LiV2Br6 (space group Fdd2) by r2SCAN+U → atomic volume 27 Å³/atom
RhHgPb (space group P4/mbm) by r2SCAN+rVV10 → atomic volume 21 Å³/atom
MnNiRb2Cl6 (space group P4/mmm, #123) by r2SCANh → atomic volume 24 Å³/atom
Pb2RbO4 (space group P2/m, #10) by r²SCAN → atomic volume 20 Å³/atom